First-principles data

orthorhombic Ga<sub>2</sub>Al<sub>3</sub>P<sub>2</sub>As<sub>3</sub> (space group Imm2, no. 44) was studied in PET-OMAD-S+D3(BJ) (machine-learned potential), where its elastic Debye temperature equals 373.9 K.
cubic ordered Zn<sub>0.75</sub>Cd<sub>0.25</sub>S (space group P-43m, no. 215) was studied in PBEsol, where its elastic Debye temperature equals 309.1 K.
Within MACE-MPA-0 (machine-learned potential), rhombohedral In<sub>2</sub>GaAlO<sub>6</sub> (space group R3, no. 146) is found to have an elastic Debye temperature of 533.4 K.
AgCuAl (space group P3m1) was studied in PBEsol, where its elastic Debye temperature equals 312.9 K.